Q: What does transition-state theory on HSE06-D3(BJ)//r2SCAN+rVV10 give for the reaction PCl3(g) → PCl2* + Cl* (dissociative adsorption; the two halves go to opposite ends of two neighbouring dimers) at whichever two nearby dimer atoms give the lowest path (bare Si and bare Si) on unpassivated, adsorbate-free Si(001) surface, 2×1 (2.36 nm² cell) (remark: r2SCAN+rVV10 missed its lab check on barriers)?
A: The log10 of the rate constant in s⁻¹ from the adsorbed state at 1000 °C is 10.5.